First-principles data

## tetragonal Se5 Sn1 Zn4 (#139), under an applied pressure of 10 GPa
GGA-PBEsol results
volume: 17.9 A^3/atom

## Ba2SrI6 (P-62m), -0.8% uniaxial strain along [11-20]
r²SCAN results
volume: 40.9 A^3/atom

## NaSeO2F (P21/m)
HSE results
volume: 15.5 A^3/atom

## Pd2Pt6In (Imm2)
PET-MAD-S 1.6 (machine-learned potential) results
volume: 15.6 A^3/atom

## cubic Ca1 Na1 Nb1 O6 Pb1 (#216)
GGA-PBEsol results
volume: 13.5 A^3/atom

## orthorhombic Co1 Ta4 (#72)
MACE-MPA-0 (machine-learned potential) results
volume: 16.9 A^3/atom

## tetragonal Co2 Cu1 Fe2 Ga2 Ni1 (#115)
SevenNet-l3i5 (machine-learned potential) results
volume: 11.9 A^3/atom

## tetragonal Cu4 Sc3 (#139), under biaxial strain of -0.8% in the (001) plane
r²SCAN results
volume: 16.2 A^3/atom